Computed values

DFT-PBEsol gives cubic BiRuTiLi (F-43m, #216) a formation energy of -0.3 eV per atom.